Computed values

bare Cu(111) slab, surface Cu atom (bonded to 9 Cu, and to O of the adsorbate; 0.1 Å above the adsorbate-free surface's top heavy atom; one of 2 alike) beside intact adsorbed SiMe2(OMe)2, adsorbate coverage of 1.14 per nm² / r2SCAN+rVV10 / shortest bond length Cu-Cu: 2.53 Å / longest bond length Cu-Cu: 2.55 Å / bond length Cu-O (to the adsorbate): 2.32 Å
isolated W adatom on Ta(110) with 25% Zn in the top layer / RPBE (remark: not checked against measurements; the added element's arrangement is assumed) / hopping diffusion barrier in the easiest direction: 1.301 eV / barrier for exchange with a surface atom: 0.837 eV
wet-etch scission of the Si-Si bond of the boron-doped silicon model cluster Si(OH)3-SiH2BH3⁻ by HF2⁻, 3 added explicit waters, c(etchant) = 1 mol/L, along the associative path / LC-ωPBE-D3(BJ)/SMD//B3LYP-D4 (remark: this method missed its lab check; continuum solvation is poor at so high a charge) / Gibbs energy barrier at 25 °C (largest rise from the reactants or any minimum reached first): 147.6 kJ/mol / log10 of the Eyring rate per bond in s⁻¹ (25 °C, 1 mol/L of etchant): -13.1
HfO2 in the polar orthorhombic Pca2_1 structure with La replacing 3.12% and Y replacing 3.12% of the cations, charge-balanced by vacancies on 1.56% of the O sites, cell relaxed to zero stress, single Hf30LaYO63 SQS, all units switched together through Pbcm, oxygen penetrating the cation planes / r2SCAN+rVV10 (remark: this method missed its lab check; real films switch at far lower fields) / intrinsic coercive field from the path's steepest slope (forward): 17.9 MV/cm / intrinsic coercive field from the path's steepest slope (backward): 18.0 MV/cm
gaseous PCl2(NiPr2)⁻, doublet, anion of: dichloro(diisopropylamino)phosphine / ωB97X-D3(BJ) / zero-point energy: 5.393 eV
In-Ga-Zn oxide (amorphous, 10:1:1 metal atomic ratio), O atom (bonded to 4 In; to 3 In without the defect; 3.44 Å from the defect) at an O vacancy holding one H (charge -1; as H on metal; the missing O was bonded to 3 In and 1 Zn; nearest metals In at 2.1 Å, In at 2.1 Å, Zn at 2.2 Å, In at 2.6 Å and Zn at 3.7 Å) / LAK on r2SCAN geometries (remark: such values missed their lab check; a learned potential made the glass; it may ionize in a larger cell; metals trap two of the electrons, and in HSE06 such forms are almost never as stable as charge +1) / quadrupole coupling C_Q of ¹⁷O: 3.97 MHz
dissociation step *Ru(C2H5)Cl(CO)3 → *RuCl(CO)3 + *C2H5 on the (110) facet of RuAl terminated by both Al and Ru / harmonic transition-state theory on rev-vdW-DF2 (remark: this method missed its lab check on barriers) / log10 of the backward rate constant in s⁻¹ (300 °C, per site at unit coverages): -2.8
solid Fe(C11H11ClSi) (C11H11ClSi has SMILES C[Si](Cl)(c1ccc[cH-]1)c1ccc[cH-]1), molecular crystal, Cc (No. 9), 2 formula units in the primitive cell / rev-vdW-DF2 / density: 1.662 g/cm³ / lattice constant along the unique axis: 10.125 Å / lowest optical phonon wavenumber at Γ: 38 cm-1
α-cristobalite SiO2(101) with 4.9 single silanols per nm², band of the O-H stretch of OH bonded to Hf and Sn (one mode per cell) at the reacting site after the step Sn-O-H* + HfCl4 → Sn-O-HfCl3* + HCl (earlier: SnCl4 binds at O-H and loses Cl as HCl, then H2O replaces the grafted group's Cl with OH, releasing HCl (three times)), 1.6 nm² cell / rev-vdW-DF2 (remark: the product may have lower forms) / mean length of the stretching bonds: 0.975 Å
α-Al2O3 (space group R-3c), Ca on Al's site next to Ge on Al's site, in its lowest form at each charge / HSE06 hybrid DFT (remark: the supercell may bias an open shell's anisotropy; not checked against measurements) / slope of the formation energy with tensile biaxial strain in the (001) plane (charge +2, Fermi level at the valence band top): -215 meV/% / slope of the formation energy with tensile strain under uniaxial stress along [100] (charge +2, Fermi level at the valence band top, minimum over orientations): -96 meV/% / slope of the formation energy with tensile strain under uniaxial stress along [100] (charge +2, Fermi level at the valence band top, maximum over orientations): -42 meV/%
In-Ga-Zn oxide (amorphous, 1:1:2 metal atomic ratio), O atom (bonded to 3 In and 1 Zn at 1.91 to 2.30 Å), undefected host, quenched structure no. 7 / HSE06 on r2SCAN geometries (remark: such values missed their lab check; a learned potential made the glass) / quadrupole coupling C_Q of ¹⁷O: -2.53 MHz
non-crystalline Ga-Zn oxide of metal composition Ga:Zn = 1:1, Ga atom (bonded to 4 O at 1.81 to 1.92 Å) (the 4th highest in coupling of 6 such), undefected host, quenched structure no. 3 / r2SCAN meta-GGA (remark: such values missed their lab check; a learned potential made the glass) / quadrupole coupling C_Q of ⁷¹Ga: -16.4 MHz / field-gradient asymmetry η: 0.62
interstitial H in amorphous Sn-Zn oxide (Sn:Zn = 1:1), 155-atom sample no. 6, Fermi level at the conduction band minimum, against ½H2 / HISS (remark: a learned potential made the glass; the activation energy is too high, to judge by measurements on In-Ga-Zn oxides) / lowest formation energy plus long-range migration barrier (charge +1): 0.41 eV
monoclinic BiSbTe3 (space group #10), tellurium-site chlorine (Cl_{Te}), site 1e of an ordered alloy, neighbours 2×Sb and 4×Bi, ⟨d⟩ = 3.23 Å, most favourable growth regime, elemental-referenced chemical potentials of -1.58 eV (Cl) and -0.22 eV (Te) / r2SCAN+rVV10 with HSE06 band edges + a hydrogenic model with r2SCAN's band mass (remark: an unsure finite-size correction; not checked against measurements) / formation energy with Fermi level at valence band top (charge 0): 0.64 eV
Mo(PF3)6 adsorbed on Si-terminated Mo5Si3(110) / rev-vdW-DF2 / zero-point energy change on adsorption: 0.02 eV / net Bader charge on the adsorbate: -0.11 e / work function change on adsorption (one adsorbate per 1.68 nm²): -0.06 eV / highest harmonic wavenumber of the adsorbate: 912 cm-1
free-standing (010) slab of polar orthorhombic (Pca21) HfO2 with 6 cation layers, polar axis ∥ c, double-sided NH3 adsorption at 2 per 26 Å² per face / r2SCAN+rVV10 (remark: not checked against measurements; sensitive to the arrangement of H; the k-mesh can miss a band edge) / electron affinity (from the bulk band edge, mean of both faces): -0.49 eV
one Rh ad-atom on Rh(111), θ_I = 1/4 / transition-state theory on PBEsol (remark: not checked against measurements; the added element's arrangement is assumed; the prefactor is assumed, and may be tenfold off) / rate per path of hopping in the easiest direction (25 °C): 5e+08 s⁻¹ / rate per path of hopping in the easiest direction (100 °C): 4.2e+09 s⁻¹ / rate per path of hopping in the easiest direction (250 °C): 5.1e+10 s⁻¹ / rate per path of hopping in the easiest direction (400 °C): 2.2e+11 s⁻¹
Pt(111)-(2×2) with 0.25 ML of O in fcc sites, O atom (in C9H9O3Ru; bonded to C; O-C 1.14 Å) of the adsorbed product of the step Ru(dmbd)(CO)3 → C9H9O3Ru* + H* (Ru(dmbd)(CO)3 dissociates at a C-H bond of one of the diene's methyls; dmbd = 2,3-dimethylbutadiene), adsorbate coverage of 0.94 per nm² / r2SCAN ΔSCF on r2SCAN+rVV10 geometries (remark: not checked against measurements; the program warned about the relaxation's electronic state; the product may have lower forms) / core-level O 1s binding-energy shift (relative to O bonded to C in gaseous Ru(dmbd)(CO)3, after adding the adsorbate-free surface's work function): -0.65 eV / initial-state part of the O 1s shift (relative to O bonded to C in gaseous Ru(dmbd)(CO)3, after adding the adsorbate-free surface's work function): 1.30 eV / final-state (screening) part of the O 1s shift (relative to O bonded to C in gaseous Ru(dmbd)(CO)3, after adding the adsorbate-free surface's work function): -1.95 eV
GaN, gallium-site molybdenum (Mo_{Ga}), charge +2, spin 1/2, about Cs symmetry, nucleus: N with 1 Mo at 1.91 Å and 3 Ga at 2.01 to 2.05 Å, 1.91 Å from the atom with the most spin, mean of 2 alike / HSE06 hybrid DFT / isotropic ¹⁴N hyperfine coupling a: -2.61 MHz / axial ¹⁴N hyperfine coupling b (A∥ = a + 2b): 2.16 MHz / quadrupole coupling eQVzz/h of ¹⁴N: 0.69 MHz / field-gradient asymmetry η: 0.21 / net spin on the atom (in its Voronoi cell): 0.032 electrons / net s spin on the atom (in its PAW sphere): -0.001 electrons
CHNH2 adsorbed on Al-terminated NiAl(100) / optB88-vdW//rev-vdW-DF2 (remark: the same calculation in rev-vdW-DF2 missed its lab check) / formation energy (against CH4(g), NH3(g) and H2(g)): 0.17 eV
rock salt-type Al0.67Sc0.33N:Mg,Hf (4.17% Mg, 4.17% Hf, relative to all cations), 0 GPa, Al28Sc16Hf2Mg2N48 quasirandom supercell, single configuration / HSE06 on r2SCAN+rVV10 geometries (remark: the same calculation in r2SCAN+rVV10 missed its lab check) / energy relative to the wurtzite phase: 74.7 meV per formula unit
gaseous InCl2(NMe3), name: dichloro(trimethylamine)indium / binary-encounter-Bethe (BEB) theory on G0W0 levels//ωB97X-D3(BJ) (remark: not checked against measurements) / electron-impact ionization rate coefficient (Maxwellian electrons, kT = 2 eV): 7.3e-16 m³/s / electron-impact ionization rate coefficient (Maxwellian electrons, kT = 3 eV): 5.4e-15 m³/s / electron-impact ionization rate coefficient (Maxwellian electrons, kT = 5 eV): 3.3e-14 m³/s / electron-impact ionization rate coefficient (Maxwellian electrons, kT = 10 eV): 1.6e-13 m³/s
hexagonal Ta5N6 (space group #193), F at a vacancy trap on the N sublattice, F with 4 Ta and 4 N neighbors / r2SCAN meta-GGA (remark: the real crystal is probably full of vacancies, unlike this ideal one) / shortest F-Ta distance: 2.24 Å / shortest F-N distance: 2.52 Å / distance of F from the nearest ideal N site (a vacated one): 0.94 Å
A-La2O3, germanium-oxygen pair (Ge_{La}–O_{i}), charge +2, spin 1/2, about C1 symmetry, nucleus: O with 1 O at 1.32 Å and 5 La at 2.61 to 3.20 Å, 1.32 Å from the atom with the most spin / r2SCAN on HSE06 geometries / quadrupole coupling eQVzz/h of ¹⁷O: -14.2 MHz / net spin on the atom (in its Voronoi cell): 0.345 electrons
MgBr2 on SnSe2 (antiparallel heterobilayer, AbC BaC stacking), atomic planes listed from the bottom, A/B/C for anions, layers strained to share one in-plane unit cell / rev-vdW-DF2 (remark: not checked against measurements) / electrostatic potential step (vacuum above minus below): 138.0 mV / interlayer shear mode of rigid layers: 14.1 cm-1 / interlayer breathing mode of rigid layers: 28.4 cm-1
Ga2O3 with an amorphous structure, Ga atom (bonded to 4 O; to 5 O without the defect; 2.33 Å from the defect) at interstitial H (charge +1; as a hydroxyl; nearest metals Ga at 2.3 Å, Ga at 2.3 Å, Ga at 2.5 Å, Ga at 2.5 Å and Ga at 3.1 Å) / LAK on r2SCAN geometries (remark: such values missed their lab check; a learned potential made the glass; the sign means little, as η is near 1) / quadrupole coupling C_Q of ⁷¹Ga: -15.7 MHz
single Ag adatom on monolayer MoS2 under 3% of biaxial tension / HSE06//r2SCAN+rVV10 (remark: the same calculation in r2SCAN+rVV10 missed its lab check on barriers) / hopping diffusion barrier in the easiest direction: 0.088 eV
Sc–O bond rupture upon OH⁻ attack on the Sc-silicate model compound Sc(OH)2(H2O)-OSi(OH)3 in aqueous media, microsolvated by 3 additional H2O, c(etchant) = 1 mol/L, bond hydrolysis / r2SCAN-D4/SMD//B3LYP-D4 (remark: this method missed its lab check; includes the metal's uptake of water; the metal may hold too few waters; forms with a further bridge, which can be much lower, were left out) / Gibbs energy of the reactant complex relative to the separated reactants (25 °C): -71.4 kJ/mol / Gibbs energy of the transition state relative to the separated reactants (Sc-O breaks, 25 °C): -34.4 kJ/mol / Gibbs energy of the product complex relative to the separated reactants (25 °C): -61.3 kJ/mol
bare molybdenum (110) substrate, band of the symmetric Mo-C stretch of CH bonded to two C and two Mo (mixed with the Mo-C stretch of CH bonded to two C and Mo; skeletal bend at CH bonded to two C and two Mo; one mode per cell) at the reacting site before the step C5H5* → C5H4* + H* (earlier: Cp is adsorbed alone), supercell cross-section 1.1 nm² / GGA-PBEsol / mean length of the stretching bonds: 2.341 Å
Co/Si-terminated CoSi2(110) with adsorbed CH3N(CH3)CHCH / RPBE//rev-vdW-DF2 (remark: the same calculation in rev-vdW-DF2 missed its lab check) / formation energy (against CH4(g), NH3(g) and H2(g)): 4.67 eV
interstitial B at the coincidence interface of C54 TiSi2(001) with N-terminated wurtzite AlN(000-1), one solute atom per 0.79 nm², matched at 4:9 surface cells, rotated by 0.1°, AlN strained by 2.5% and 1.9%, with a the shortest axis and c the longest / GGA-PBEsol (remark: the same calculation in r2SCAN missed its lab check; an idealized interface, with no sites tried inside the AlN; the fracture surfaces are metastable; the conductor would break within itself first; includes a transfer of charge that parted faces wouldn't have) / Rice-Wang change in the work of separation per solute atom (negative if embrittling) (solute on the AlN fracture surface): -2.58 eV
β-Si3N4(0001) with 6.0 Cl and 6.0 NH per nm², etch step (*N)2(*NH)SiCl + HF(g) + HF(g) → (*N)(*NH)SiClF + *NH + HF(g) (HF breaking the Si-N back bond (to *N), with a second HF as the proton's relay), 1.50 nm² cell / HSE06-D3(BJ)//r2SCAN+rVV10 (remark: one edge is a state of the slab's back; the saddle covers only a later part of the step) / theoretical gap of the thin slab with its surface states (at the transition state): 4.86 eV